Calculated properties

- monoclinic ZrO2 in P21/c, Zr vacancy: HSE06 (remark: v_Zr can rearrange into a lower defect; shallow levels aren't counted) lowest stable charge -4 e
- YScAl4(110) in F-43m, No. 216, terminated by 2 Al, with YScAl2 beneath and, on the other side, YScAl2-terminated, with 2 Al beneath: r2SCAN mean surface energy 1.52 J/m², mean tensile surface stress averaged over directions 1.1 N/m